Calculated properties

At the r2SCAN+rVV10 with HSE06 band edges level, the monoclinic As2Te3(001)/tetragonal GeO2(100) heterointerface shows a valence offset (film less substrate) of 3.95 eV and a conduction offset (film less substrate) of 0.87 eV.

At the HSE06 + SOC level, the interface of InxAl1−xAs (x = 0.1875) with AlAs1−xPx (x = 0.125), strained to AlAs0.875Sb0.125 (001) shows an electron barrier from the first layer into the second of -0.241 eV, a hole barrier from the first layer into the second of 0.113 eV, a calculated first layer's gap of 1.968 eV and a calculated second layer's gap of 1.840 eV.

At the r2SCAN level, CuS2 in contact with 6H-SiC(000-1) shows an interface energy of 0.69 J/m².

According to r2SCAN+rVV10, cubic GaSb(111)A covered by orthorhombic SrSn(010) has a shortest distance across of 2.77 Å and an interface dipole of -2.45 eV.

At the r2SCAN+rVV10 level, Pm-3m CsPbCl3(100) on Fd-3m CoAl2O4(100) shows a shortest distance across of 2.22 Å and an interface dipole of -1.83 eV.

According to r2SCAN+rVV10 with HSE06 band edges, the cubic Dy2O3(110)/cubic GaN(110) heterointerface (remark: 4f levels left out) has a valence offset (film less substrate) of -1.73 eV and a conduction offset (film less substrate) of 0.76 eV.

According to r2SCAN, NiZn on diamond(110) has an interface energy of 4.26 J/m².

According to HSE06 + SOC, ZnS0.125Se0.875/Zn0.3125Mg0.6875S on GaAs(001) has an electron barrier from the first layer into the second of 0.374 eV, a hole barrier from the first layer into the second of 1.198 eV, a calculated first layer's gap of 2.362 eV and a calculated second layer's gap of 3.933 eV.

According to r2SCAN+rVV10, Fm-3m HoTe(100) on Cmcm InPO4(112) (remark: this method failed a lab check: work of separation) has a work of separation of 1.79 J/m².

According to r2SCAN+rVV10, orthorhombic Ca2SiO4(010) covered by hexagonal Ti5Si3(10-10) has a shortest distance across of 1.98 Å and an interface dipole of 2.54 eV.

At the r2SCAN+rVV10 with HSE06 band edges level, the rhombohedral IrF3(10-11)/orthorhombic AlGaN2(010) [wurtzite (10-10)] heterointerface shows a valence offset (film less substrate) of 0.26 eV and a conduction offset (film less substrate) of -0.90 eV.

According to r2SCAN+rVV10, tetragonal KN3(112) covered by tetragonal ZrAl3(001) (remark: this method failed a lab check: work of separation) has a work of separation of 0.69 J/m².

According to r2SCAN+rVV10, orthorhombic SrNbO3(010) covered by body-centered tetragonal In(101) has a work of separation of 1.09 J/m², a shortest distance across of 3.44 Å and a contact potential of 1.63 eV.

At the r2SCAN with HSE06 band edges level, PtGa2 on AlAs(001) (remark: this method failed a lab check: a barrier's change between two contacts on one III–V crystal; this method failed a lab check: a barrier's change between two nitrides or other such compounds on Si or Ge) shows an electron barrier of 0.98 eV and a hole barrier of 1.02 eV.

At the r2SCAN+rVV10 with HSE06 band edges level, P63/mmc Zr(10-10) on Pmn21 Cu2CdSiS4(110) (remark: this method failed a lab check: a barrier's change between two metals on one substrate) shows an electron barrier of 0.68 eV and a hole barrier of 1.68 eV.

According to r2SCAN+rVV10, tetragonal PbClF(001) covered by fcc Pt(100) has a shortest distance across of 2.36 Å and an interface dipole of 0.34 eV.

At the r2SCAN+rVV10 level, P4/mmm SrNb4O6(001) on P63mc KSnAs(10-10) shows a shortest distance across of 2.40 Å and an interface dipole of -0.13 eV.

At the r2SCAN with HSE06 band edges level, TiN in contact with α-Ga2O3(11-20) (remark: this method failed its lab check) shows an electron barrier of 0.40 eV and a hole barrier of 4.23 eV. As measured, TiN on Ga2O3 (β) has a Schottky barrier for electrons of 0.98 eV (single crystal, (-201) face, Richardson plot).

At the r2SCAN+rVV10 level, TiN(001) bonded to B-terminated TiB2(0001) shows a work of separation of 3.14 J/m², a work of adhesion (at most twice the metal's surface energy) of 3.14 J/m², a contact angle of 40 degrees and a spacing of 2.29 Å.

At the r2SCAN+rVV10 with HSE06 band edges level, R-3m RbDyS2(10-14) on P-3m1 Ag2BaS2(10-11) (remark: 4f levels left out) shows a valence offset (film less substrate) of -0.35 eV and a conduction offset (film less substrate) of 0.80 eV.

According to r2SCAN with HSE06 band edges, V2Ga5 in contact with GaN(0001) (remark: this method failed its lab check) has an electron barrier of 1.36 eV and a hole barrier of 1.79 eV.

At the r2SCAN+rVV10 with HSE06 band edges level, the columbite CaNb2O6(100)/tetragonal MgSiAs2(100) heterointerface shows a valence offset (film less substrate) of -4.30 eV and a conduction offset (film less substrate) of -0.77 eV.

At the r2SCAN+rVV10 level, tetragonal NiF2(101) covered by grossite CaAl4O7(100) shows a work of separation of 1.18 J/m², a shortest distance across of 1.86 Å and an interface dipole of -0.99 eV.

According to r2SCAN+rVV10, orthorhombic Ta3N5(001) covered by rhombohedral RbLuS2(0001) has a work of separation of 0.26 J/m², a shortest distance across of 3.25 Å and an interface dipole of -1.68 eV.